Sr5Pb3F (Fmmm), neutral Pb vacancy (9-fold site), 36-atom cell, from the pure elements by DFT-PBEsol => formation energy E$_f$ 1.04 eV